We ran rVV10 on GaSnSe3 [P-31m] and found that its enthalpy of formation is -0.3 eV/atom.
When V2SnPtS8 [P3m1] is calculated with rVV10, the enthalpy of formation is -0.7 eV/atom.
When V3Si2Ge4 [C2] is calculated with optB88-vdW (remark: doubtful: it includes the strain energy of another functional's geometry), the enthalpy of formation is -0.1 eV/atom.
When Sc2HfAu2 [P-3m1] is calculated with DFT-LDA, the enthalpy of formation is -0.5 eV/atom.
We ran HSE on Fe3GaSi2 [P6/mmm] and found that its enthalpy of formation is -0.1 eV/atom.
We ran DFT-LDA on Al4SbAs3 [Pm-3m] and found that its enthalpy of formation is -0.1 eV/atom.
When CsNaTe [P-6m2] is calculated with HSE, the enthalpy of formation is -1.1 eV/atom.
When RbKSb2S4 [C2] is calculated with r²SCAN, the enthalpy of formation is -0.9 eV/atom.